r2SCAN+U run on orthorhombic barium aluminum molybdenum oxide Ba5AlMo2O11 (Pnma) finished: electron density of states mass = 10 m_e, effective density of conduction states at 300 K = 7.9e+20 per cm³, distance to the next conduction band of its spin = 0.00 eV, hole mass = 11 m_e, hole density of states mass = 6.6 m_e, effective density of valence states at 300 K = 4.3e+20 per cm³
r²SCAN run on orthorhombic barium nickel silicide BaNi2Si2 (Cmcm) finished: mean Bader basin volume (Ba) = 27.4 Å³, mean Bader basin volume (Ni) = 15.6 Å³, mean Bader basin volume (Si) = 20.1 Å³
r2SCAN+rVV10 run on monoclinic platinum iridium selenide Pt2IrSe6 (C2/m) finished: reflectance (450 nm) = 41 %, reflectance (550 nm) = 41 %, reflectance (633 nm) = 40 %, reflectance (650 nm) = 40 %
r²SCAN run on monoclinic Cu-Au-Zn compound Cu6Au2Zn (C2/m) finished: states at the Fermi level per eV per atom of its element (Cu 3d) = 0.088, states at the Fermi level per eV per atom of its element (Au 5d) = 0.075, states at the Fermi level per eV per atom of its element (Zn 3d) = 0.005
r²SCAN run on LiSr2AlSi2 (Ibam) finished: volume = 23.9 Å³/atom
r2SCAN+U run on monoclinic strontium plutonium oxide SrPuO4 (C2/m) finished: energy above hull = 69 meV/atom, density = 8.02 g/cm³; vs observed: SrPuO4 (rhombohedral, R-3m): density = 7.72 g/cm³
r²SCAN run on cubic iron silicide Fe13Si3 (Pm-3m) finished: mean Bader basin volume (Fe) = 10.9 Å³, mean Bader basin volume (Si) = 13.1 Å³
r2SCAN+rVV10 run on rhombohedral Ba-Au-Ga compound Ba2AuGa (R3m) finished: formation energy = -0.56 eV/atom
r²SCAN run on cubic yttrium indium fluoride YInF6 (Fm-3m) finished: electrons per atom (filled shells, Y 4d) = 0.9, band centre from the valence band top (filled shells, Y 4d) = -1.46 eV, electrons per atom (filled shells, In 5s) = 0.4, band centre from the valence band top (filled shells, In 5s) = -3.81 eV, electrons per atom (filled shells, In 5p) = 0.5, band centre from the valence band top (filled shells, In 5p) = -2.13 eV
r2SCAN+rVV10 run on tetragonal barium strontium tin bromide BaSrSnBr6 (P42nm) finished: computed least direct gap = 3.70 eV, computed band gap with spin-orbit coupling = 3.54 eV
r²SCAN run on hexagonal palladium indium antimonide Pd2InSb (P-6m2) finished: plasma frequency = 6.41 eV, rms Fermi velocity = 8.26 ×10⁵ m/s, resistivity times mean free path = 10.5 ×10⁻¹⁶ Ω m², lowest plasma frequency = 4.64 eV, highest plasma frequency = 7.14 eV, resistivity times mean free path along best axis = 8.65 ×10⁻¹⁶ Ω m²
r²SCAN run on Fe3Rh12Cu (P4/mmm) finished: volume = 13.4 Å³/atom
r2SCAN+rVV10 run on orthorhombic cerium erbium telluride CeErTe3 (Cmcm) finished: nearest neighbours (Er–Te) = 2.95 Å, nearest neighbours (Ce–Te) = 3.16 Å
HSE06 run on Ba2YbCu4O8 (Cmmm) finished: computed least direct gap = 0.15 eV
r2SCAN+rVV10 run on monoclinic RhGeTe4 (C2/m) finished: plasma frequency = 3.93 eV, rms Fermi velocity = 5.97 ×10⁵ m/s, resistivity times mean free path = 20.1 ×10⁻¹⁶ Ω m², lowest plasma frequency = 3.28 eV, highest plasma frequency = 4.30 eV, resistivity times mean free path along best axis = 17.1 ×10⁻¹⁶ Ω m²
r2SCAN shifted to the HSE06 gap run on monoclinic bismuth scandium sulfide BiSc3S6 (P21/m) finished: refractive index at 589 nm (at 40° from a) = 3.19, refractive index at 589 nm (along b) = 3.27, refractive index at 589 nm (at 21° from c) = 3.29
r²SCAN run on monoclinic calcium iridium phosphide CaIr3P2 (C2/m) finished: formation energy = -0.81 eV/atom
r²SCAN run on orthorhombic Sr4GaON3 (Pbca) finished: gap slope with pressure = 50.4 meV/GPa, computed gap slope with log volume = -3.51 eV, computed least direct gap slope with log volume = -3.51 eV, hydrostatic bulk modulus = 69.6 GPa
r2SCAN+rVV10 run on monoclinic potassium neodymium holmium telluride K3NdHo2Te6 (C2/m) finished: electron mass (along b) = 0.41 m_e, electron mass (along a) = 0.42 m_e, electron mass (normal to the ab plane) = 0.73 m_e
r²SCAN run on tetragonal titanium platinum germanide Ti2Pt9Ge (P4/mmm) finished: volume = 15.1 Å³/atom
r²SCAN run on La2FeN2 (I4/mmm) finished: field gradient Vzz (La) = 13.6 ×10²¹ V/m², field gradient's asymmetry (La) = 0.00, quadrupole coupling size (La) = 67.9 MHz, highest NQR line (La) = 14.5 MHz, field gradient Vzz (Fe) = -8.44 ×10²¹ V/m², field gradient's asymmetry (Fe) = 0.00
r2SCAN+rVV10 run on orthorhombic Y4SbAs2 (Cmcm) finished: mean Bader basin volume (Y) = 18.7 Å³, mean Bader basin volume (Sb) = 45.1 Å³, mean Bader basin volume (As) = 34.7 Å³
r2SCAN+rVV10 run on TlBrCl4 (C2/c) finished: field gradient Vzz (Tl) = -5.72 ×10²¹ V/m², field gradient's asymmetry (Tl) = 0.18, field gradient Vzz (Br) = 129 ×10²¹ V/m², field gradient's asymmetry (Br) = 0.01, quadrupole coupling size (Br) = 960 MHz, highest NQR line (Br) = 480 MHz
r²SCAN run on orthorhombic Hf-Pd-Cu compound HfPd6Cu5 (Cmmm) finished: states at Fermi level with spin-orbit coupling = 0.33 per eV per atom